First-principles data

r2SCAN run on CuMgMo2N3 (P-3m1) finished: density = 7.36 g/cm³, energy above competing phases = 77 meV/atom, cohesive energy = 5.15 eV/atom, states at Fermi level = 0.15 per eV per atom
r²SCAN+rVV10 run on NiAuTe (P21/m) finished: density = 10.70 g/cm³, energy above competing phases = 42 meV/atom, cohesive energy = 3.84 eV/atom, states at Fermi level = 0.50 per eV per atom
r2SCAN run on Sc3InN4 (P4mm, #99) finished: density = 4.43 g/cm³, energy above competing phases = 46 meV/atom, cohesive energy = 5.82 eV/atom, states at Fermi level = 0.06 per eV per atom
r²SCAN+U run on Li2Cr2[BO2(OH)]3(BO3) (P1) finished: bulk modulus = 84 GPa
r²SCAN+DMFT at 600 K with a fixed double counting, paramagnetic run on Nb5Mn4Pd (C2/m, #12), double counting: fixed, bands: r2scan, kelvin: 600 finished: paramagnet's gap by DMFT = 0.0 eV, mass enhancement by DMFT = 1.50, electronic heat capacity coefficient γ by DMFT, per formula unit = 45.6 mJ/(mol K²), paramagnet's largest lasting local moment along one axis by DMFT = 1.00 μB, largest instantaneous local moment along one axis by DMFT = 2.24 μB
r²SCAN+rVV10 run on NdTiTe3 (Cmcm, #63) finished: volume = 28.7 Å³/atom
r²SCAN+rVV10 run on MgPdBi2 (I4/mmm, #139) finished: volume = 23.9 Å³/atom
r2SCAN run on TaFe2Rh (F-43m, #216) finished: volume = 14.0 Å³/atom
r2SCAN run on ZrMn2Fe6 (I4_1/amd, #141), (101)-oriented surface finished: surface energy = 2.09 J/m2
r2SCAN run on Re2TcO6 (P-31m, #162) finished: lead of parallel spins over the best other order = -55 meV per magnetic atom
r²SCAN+rVV10 run on orpiment (arsenic trisulfide) (P2_1/c, #14) finished: shear modulus = 14 GPa, Young's modulus = 34 GPa; vs observed: As2S3 (amorphous): shear modulus = 6.24 GPa (glass, listed for glass transition range); As2S3 (amorphous, glass): Young's modulus = 15.8 GPa
r²SCAN+U run on LiCuMgCrO4 (P2/m, #10) finished: theoretical band gap = 1.96 eV
r2SCAN run on BaFe2GeSe6 (P4/ncc, #130) finished: net magnetic moment = 0.00 μB/atom
r²SCAN+rVV10 run on ScCoNi3As4 (Pm, #6) finished: net magnetic moment = 0.00 μB/atom
PBEsol run on Lu4Co4Tl3Ga (Pmm2, #25) finished: shear modulus = 37 GPa, Young's modulus = 98 GPa
r²SCAN+rVV10 run on La2V5Sb3 (R-3m, #166) finished: net magnetic moment = 0.03 μB/atom
r2SCAN run on Sc16NiGa6Al9 (Fm-3m, #225) finished: volume = 18.8 Å³/atom
HSE06 run on Ga2NbO5 (P-1) (remark: the magnetic order is undecided) finished: largest atomic moment = 0.18 μB, magnetisation = 0.03 T
r2SCAN run on MnCoNiAl (Pmmm) finished: density = 7.03 g/cm³, energy above competing phases = 41 meV/atom, cohesive energy = 4.51 eV/atom, states at Fermi level = 0.28 per eV per atom
r2SCAN run on LaSc3InN5 (R3m, #160) finished: volume = 12.9 Å³/atom
r2SCAN run on Ge5RuO12 (Cmmm) finished: volume = 9.5 Å³/atom
r²SCAN+rVV10 run on CdAl2GeAs4 (I-42m, #121) finished: shear modulus = 38 GPa, Young's modulus = 96 GPa
r2SCAN run on CaTi3O6 (Ia-3, #206) (remark: the magnetic order is undecided) finished: largest atomic moment = 0.53 μB, magnetisation = 0.00 T, lead of parallel spins over the best other order = -1 meV per magnetic atom
r2SCAN run on Th3Ni3Bi4 (P4/nmm, #129) finished: volume = 24.8 Å³/atom